DFT results

| compound | case | method | remark | average QTAIM charge of the O atoms directly bonded to it before the impulse [e] |
|---|---|---|---|---|
| rearranged form of amorphous HfO2 with F | recoil ejection of HfF4 from the surface, kick along the outward normal to the group HfF4 as a whole with ligands that it shared with its neighbours, which has 2 Hf-O and 3 F-Hf bonds to the surface and whose Hf lies 1.90 Å below the highest atom, 1.19 nm² cell at 0 K | r²SCAN | a learned potential made the glass | -1.27 |